DFT results

SnSi5 (I-4m2) by GFN1-xTB (tight binding) → stiffness matrix element C44 42.39 GPa, Hill-averaged Poisson ratio 0.302, Vickers hardness (empirical model) 5.594 GPa, longitudinal sound speed in the polycrystalline material 6.527 km/s, S-wave velocity of the polycrystalline material 3.476 km/s, elastic-constant Debye temperature TD 404.3 K
Hg3Zn4Se7 (R3) by Stillinger-Weber (force field) → stiffness matrix element C44 21.38 GPa, Hill-averaged Poisson ratio 0.328, longitudinal sound speed in the polycrystalline material 3.694 km/s, S-wave velocity of the polycrystalline material 1.871 km/s, elastic-constant Debye temperature TD 213.8 K
Na2LiRhCl6 (R3) by MACE-MPA-0 (machine-learned potential) → stiffness matrix element C44 5.60 GPa, Hill-averaged Poisson ratio 0.284, longitudinal sound speed in the polycrystalline material 3.450 km/s, S-wave velocity of the polycrystalline material 1.895 km/s, elastic-constant Debye temperature TD 215.5 K
ZrHfMo (I4mm) by MACE-MPA-0 (machine-learned potential) → stiffness matrix element C44 28.20 GPa, Hill-averaged Poisson ratio 0.378, longitudinal sound speed in the polycrystalline material 3.982 km/s, S-wave velocity of the polycrystalline material 1.765 km/s, elastic-constant Debye temperature TD 217.3 K
CaBa3 (Fm-3m) by DFT-PBEsol → stiffness matrix element C44 11.67 GPa, Hill-averaged Poisson ratio 0.266, longitudinal sound speed in the polycrystalline material 2.262 km/s, S-wave velocity of the polycrystalline material 1.277 km/s, elastic-constant Debye temperature TD 112.6 K
LiScSnPbO6 (R3) by SevenNet-l3i5 (machine-learned potential) → stiffness matrix element C44 52.27 GPa, highest zone-center phonon frequency of the computed cell 589.4 cm^-1, Hill-averaged Poisson ratio 0.288, longitudinal sound speed in the polycrystalline material 5.430 km/s, S-wave velocity of the polycrystalline material 2.965 km/s, elastic-constant Debye temperature TD 424.7 K
Sn2GeSi (P-4m2) by MACE-MPA-0 (machine-learned potential) → stiffness matrix element C44 29.57 GPa, Hill-averaged Poisson ratio 0.332, Vickers hardness (empirical model) 3.561 GPa, longitudinal sound speed in the polycrystalline material 4.309 km/s, S-wave velocity of the polycrystalline material 2.163 km/s, elastic-constant Debye temperature TD 238.3 K
Cd5S4Se (I-4) by PET-OMAD-S (machine-learned potential) → stiffness matrix element C44 23.28 GPa, Hill-averaged Poisson ratio 0.377, longitudinal sound speed in the polycrystalline material 3.967 km/s, S-wave velocity of the polycrystalline material 1.761 km/s, elastic-constant Debye temperature TD 201.3 K
BaRhGa3 (I4mm) by MACE-MPA-0 (machine-learned potential) → stiffness matrix element C44 29.01 GPa, Hill-averaged Poisson ratio 0.295, longitudinal sound speed in the polycrystalline material 3.360 km/s, S-wave velocity of the polycrystalline material 1.811 km/s, elastic-constant Debye temperature TD 213.9 K
Ti6InGa (P-6m2) by MACE-MPA-0 (machine-learned potential) → stiffness matrix element C44 51.65 GPa, Hill-averaged Poisson ratio 0.417, longitudinal sound speed in the polycrystalline material 5.099 km/s, S-wave velocity of the polycrystalline material 1.926 km/s, elastic-constant Debye temperature TD 251.7 K
Al3N2P (P3m1) by SevenNet-0 (machine-learned potential) → stiffness matrix element C44 48.00 GPa, Hill-averaged Poisson ratio 0.325, Vickers hardness (empirical model) 8.057 GPa, longitudinal sound speed in the polycrystalline material 8.334 km/s, S-wave velocity of the polycrystalline material 4.247 km/s, elastic-constant Debye temperature TD 601.1 K
SrMg2CuGa (I4mm) by PET-OMAD-S (machine-learned potential) → stiffness matrix element C44 22.74 GPa, Hill-averaged Poisson ratio 0.330, longitudinal sound speed in the polycrystalline material 3.956 km/s, S-wave velocity of the polycrystalline material 1.991 km/s, elastic-constant Debye temperature TD 235.0 K